1. rhombohedral Pb2LiNa (space group R-3m, rhombohedral): r2SCAN+rVV10 cell volume per atom 25.7 A^3/atom
2. Cd(OH)Cl (space group P63mc): HSE06 computed band gap E_g 4.06 eV
3. orthorhombic HfBa2Te2Se2 (space group Pnma, orthorhombic): derived from perturbation theory for the dielectric response (r2SCAN) greatest of the three principal refractive indices 2.48, largest principal Born effective charge of Hf 2.93 e
4. rhombohedral TlCs2H2 (space group R-3m, rhombohedral): r2SCAN computed band gap E_g 0.00 eV
5. triclinic GaNH3F2 (space group P1, triclinic): r2SCAN+D4 D_calc 2.72 g cm⁻³, ΔE vs. competing phases 92 meV per atom
6. LiCa2Zn2P3 (space group P63/mmc): HSE06 net magnetic moment μ 0.00 μ_B/atom
7. LiHoThMg (space group F-43m): PET-OMat, Reuss's bound at 300 K (on a structure that the potential relaxed and DFT didn't) K_R (300 K, MLIP) 39 GPa
8. cubic ZrO2 (space group P-43m, cubic): r2SCAN net magnetic moment μ 0.00 μ_B/atom
9. rhombohedral AcBO3 (space group R3m, rhombohedral): r2SCAN+rVV10 net magnetic moment μ 0.00 μ_B/atom
10. TlMnIO6 (space group P312): r2SCAN+U electron effective mass 5.12 m_e
11. hexagonal PtBaSb (space group P-6m2, hexagonal): r2SCAN formation enthalpy -1.09 eV/atom
12. orthorhombic ZnSrF4 (space group Cmc2_1, orthorhombic): r2SCAN electronic contribution to the dielectric constant 2.28, minimum optical phonon frequency at q = 0 65 cm-1, frequency of the highest optical mode at the Γ point (LO–TO splitting included) 506 cm-1, average frequency ω_avg of the polar lattice vibrations 94 cm-1
13. BaZnAsP (space group Imm2): r2SCAN+rVV10 cell volume per atom 23.7 A^3/atom
14. trigonal MoTi4Sb (space group P3m1, trigonal): r2SCAN maximum local magnetic moment 1.05 μ_B, J_s 0.00 T, spin polarization ratio at the Fermi energy (absolute value) 0.0 %, FM stabilisation energy against the most favourable competing order -18 meV per magnetic atom
15. tetragonal GaZnBO4 (space group I-4, tetragonal): an optimally tuned hybrid (PBE-based) optimally tuned α_SR 30.9 %, Wannier spread Ω of the orbital used for tuning 0.84 Å²
16. orthorhombic NbTaNa2S4 (space group Pmma, orthorhombic): r2SCAN D_calc 5.23 g cm⁻³, ΔE vs. competing phases -2 meV per atom, cohesive energy 4.95 eV/atom